Formula  Symmetry  System  Theory  Remark  Result
the second intermediate in the aqueous oxidation of the Si-Si bond of Si(OH)-Si at a corner of a ten-atom cage cut from silicon and capped with H, as on a (111) face (a cluster model of silicon) by H2O2  -  3 further explicit waters, etchant at 1 mol/L, multistep oxidation; at this point: adduct  B3LYP-D4/C-PCM  -  Si(central)–Si(leaving) bond length 2.449 Å
C  Fd-3m  interstitial Fe, neutral, 2 unpaired electrons  DFT-PBEsol  from a small supercell, whose images affect the defect strongly  on-site spring constant k<sub>min</sub> of iron in the most compliant direction 40.9 eV/Å²; intermediate principal value of the onsite force-constant tensor Φ<sub>ii</sub> of the iron atom 48.7 eV/Å²; maximum principal value of the onsite force-constant tensor Φ<sub>ii</sub> of the iron atom 68.1 eV/Å²
the reaction Co(acac)2* → Co(CH3C(O)CHC(CH2)O)(acac)* + H* on Co/Si-terminated CoSi(100)  -  acac: acetylacetonate  rev-vdW-DF2  this method puts whole depositions too far uphill  ΔE<sub>rxn</sub> (species adsorbed separately) 0.27 eV
hydroxylated m-ZrO<sub>2</sub>(-111) slab carrying 4.5 bridging OH per nm²  -  reaction O-H* + HfI4 → O-HfI3* + HI, 10 Pa gas pressure, 1.33 nm² cell  transition-state theory on optB88-vdW//r2SCAN+rVV10  r2SCAN+rVV10 missed its lab check on sticking probabilities; a lower path may exist; includes a rearrangement of the surface; other bonds change too  log10 of the net rate per site in s⁻¹ at 150 °C, ignoring competing reactions -0.3; log10 of the net rate per site in s⁻¹ at 250 °C, ignoring competing reactions 2.7; log10 of the net rate per site in s⁻¹ at 350 °C, ignoring competing reactions 3.8; log10 of the net rate per site in s⁻¹ at 450 °C, ignoring competing reactions 3.9
a-InGaZnO<sub>4</sub> cooled at a rate of 270 × 10¹² K/s  -  Zn atom (bonded to 4 O; 3.85 Å from the defect) at an O vacancy holding one H (charge +1; as H on metal; the missing O was bonded to 2 In and 1 Ga; nearest metals Ga at 1.5 Å, In at 2.2 Å, In at 2.7 Å, Ga at 3.5 Å and Ga at 3.6 Å)  DFT-r2SCAN  not checked against measurements; a learned potential made the glass; without the cell's charged background, about 0.2 eV higher per unit of positive charge; with the core hole its sign may differ  initial-state chemical shift of the Zn 1s binding energy from its mean in the defect-free film -0.02 eV; initial-state Zn 1s core-level shift (CLS) from the same atom's binding energy in the pristine structure 0.26 eV
the reaction N2* → 2 N* on Mo(110) precovered with 10.7 F per nm²  -  1.12 nm² cell  harmonic transition-state theory on rev-vdW-DF2  this method missed its lab check on clean surfaces' barriers; the layer rearranges into a higher form than its reference, and a lower one may exist; the layer has a lower arrangement that the search missed  log10 of the forward rate constant in s⁻¹ at 200 °C 4.9; log10 of the forward rate constant in s⁻¹ at 300 °C 6.4; log10 of the forward rate constant in s⁻¹ at 400 °C 7.4; log10 of the reverse rate coefficient in s⁻¹ per surface site at 300 °C, for unit coverages of the reacting species -10.4
tetragonal (P42/nmc) ZrO<sub>2</sub> doped with Si on 6.25% of the cation sites, plus uncompensated vacancies on 3.12% of the O sites  -  relaxed lattice parameters and positions (zero stress), one Zr<sub>30</sub>Si<sub>2</sub>O<sub>62</sub> SQS, no configurational averaging  r2SCAN+rVV10  this method missed its lab check  E − E_Pca2_1 -27.0 meV per formula unit
ionization of [Ti(C<sub>2</sub>H<sub>4</sub>NO<sub>2</sub>)(OH)<sub>3</sub>(H<sub>2</sub>O)] in water to its conjugate base [TiO(C<sub>2</sub>H<sub>4</sub>NO<sub>2</sub>)(OH)<sub>2</sub>(H<sub>2</sub>O)]⁻ and H⁺  -  ligand, in any protonation state: glycinate  r2SCAN-D4/SMD//B3LYP-D4 with no outer waters and a literature proton hydration energy  the same calculation in ωB97M-V/SMD missed its lab check; the method's mean absolute error on like measurements is 4.0 log units  pK_a at 25 °C 9.3